Simulation summary

A surface O atom (bonded to Ga and In, and to In of the adsorbate; 2.0 Å below the adsorbate-free surface's top heavy atom; one of 2 alike) beside the adsorbed product of the step O-InCl2* + H2O → O-InCl(OH)* + HCl (earlier: InCl3 monomer binds at O-H and loses Cl as HCl) on amorphous InGaZnO4 with 6.9 OH per nm² (coverage 0.86 per nm²) was studied in r²SCAN+rVV10 (remark: one small patch, and a learned potential made the glass; the surface is metastable, as it has a lower form; the product may have lower forms), where its O-Ga bond distance equals 1.85 Å, its O-In bond distance equals 2.14 Å and its O–In bond length to the adsorbate equals 2.14 Å.